Calculations on AlB3N4 (Imm2) with PET-MAD-S 1.6+D3(BJ) (machine-learned potential) yield a V/N of 10.8 A^3/atom. Calculations on Cd5Hg2Te7 (R3m) with r2SCAN yield a V/N of 35.4 A^3/atom. With r²SCAN-L, we obtain for UNi4Zn (F-43m) a V/N of 13.3 A^3/atom. Calculations on Ti2PdNiSi4 (Pm) (-2.4% uniaxial strain along [010]) with BEEF-vdW yield a V/N of 14.0 A^3/atom. Calculations on Ca3Fe2O5Br2 (I4/mmm) with rev-vdW-DF2 (remark: doubtful) yield a V/N of 15.1 A^3/atom. Calculations on GaAl4As2Sb3 (I-4m2) (-0.5% biaxial strain in the (001) plane) with r²SCAN+D4 yield a V/N of 26.3 A^3/atom. Calculations on h-ZrRuP (+0.5% equibiaxial strain in (11-20)) with r2SCAN yield a V/N of 15.3 A^3/atom. With r²SCAN+D3(BJ), we obtain for TaW3S5Se3 (Cm) (+1% equibiaxial strain in (100)) a V/N of 19.6 A^3/atom. With PET-OMAD-S (machine-learned potential), we obtain for Pb2STe (R-3m) (R-3m order with 38% unlike pairs) a V/N of 29.4 A^3/atom. With r2SCAN, we obtain for TiVRh (P2/c) a V/N of 14.4 A^3/atom. With r2SCAN, we obtain for Cu4Cd2HfSnS8 (Amm2) (uniaxially strained by -0.8% along [100]) a V/N of 21.1 A^3/atom. With MEAM (force field), we obtain for PtFe15 (Pm-3m) (uniaxially strained by +1% along [001]) a V/N of 12.0 A^3/atom.